First-principles data

formula  system  method  remark  core-level B 1s binding-energy shift (relative to the perfect crystal) [eV]  initial-state part of the B 1s shift (relative to the perfect crystal) [eV]  final-state (screening) part of the B 1s shift (relative to the perfect crystal) [eV]
hexagonal BN  H-B pair (Hᵢ–B_N), at the measured lattice, charge -1, atom: B with 1 H at 1.21 Å and 3 B at 1.56 to 1.60 Å, part of the defect  r²SCAN ΔSCF  such values missed their lab check, which had only other elements  -6.98  -6.31  -0.67